Computed values

With r2SCAN meta-GGA, we obtain for SrTl$_3$ in Pm$\bar{3}$m an avg. Bader charge (Sr) of 1.33 e and an avg. Bader charge (Tl) of -0.44 e.